First-principles data

With HSE06+D3, we obtain for H2P2ZrO6 (P-3) (remark: doubtful) a theoretical energy band gap of 6.17 eV.
Calculations on H4SnP2F2 (C2/m) (-3% biaxial strain in the (001) plane, other dimensions held) with rVV10 yield a theoretical energy band gap of 0.94 eV.
Calculations on ScTe (P63/mmc) (at a pressure of 1.5 GPa) with MS2 yield a theoretical energy band gap of 0.00 eV.
Calculations on TiNiCuAl (P63mc) with HSE06 yield a theoretical energy band gap of 0.00 eV.
Calculations on In4GaAs3Sb2 (Cm) with LDA yield a theoretical energy band gap of 0.00 eV.
Calculations on KB2BiO6 (R-3) with r²SCAN yield a theoretical energy band gap of 2.14 eV.
Calculations on PbSb2O6-type CaSb2O6 (ε_biax = -1.5% in the (0001) plane) with HSE06@PBE yield a theoretical energy band gap of 4.92 eV. Measurements on unstrained CaSb2O6 (layered structure, P-31m) find a band gap of 3.6 eV.
Calculations on TiNi3Pt (Cm) with r²SCAN yield a theoretical energy band gap of 0.00 eV.